Calculated properties

Q: What does rev-vdW-DF2 give for the elementary step IrF6* + * → IrF5* + F* on Ir(211) (remark: this method puts whole depositions too far uphill)?
A: The ΔE of reaction with adsorbates at infinite separation is -1.56 eV.

Task: estimate the optB88-vdW on rev-vdW-DF2 geometries result for an ordered monolayer of the thiol C10H5F17S (R-SH → RS* + ½ H2, R = 1H,1H,2H,2H-perfluorodecyl) on bare TiN(100) surface (molecular coverage 3.74 nm⁻², 2 per periodic cell) (remark: not checked against measurements; noisy by about 0.05 eV).
Answer: substrate workfunction (WF) before SAM deposition 3.19 eV

Task: estimate the r2SCAN+rVV10//rev-vdW-DF2 result for AlHF(ads) → AlF(ads) + H(ads) on Al-terminated Al3Ti(110) (remark: the same calculation in rev-vdW-DF2 missed its lab check).
Answer: reaction barrier measured from the adsorbed reactant 0.47 eV

Q: What does rev-vdW-DF2 on r2SCAN+rVV10 geometries give for one Y atom on free-standing graphene with a divacancy whose 4 rim atoms are replaced by N (remark: the same calculation in r2SCAN+rVV10 missed its lab check)?
A: The depth of the deepest binding site below the free-atom energy (positive if bound) is 8.26 eV, the E_TS − E_free atom for penetration through the sheet is -5.90 eV, the energy at the most stable site relative to an adatom on the pristine sheet is -6.56 eV and the transition-state energy for passing through the sheet, relative to an adatom on the pristine sheet is -4.21 eV.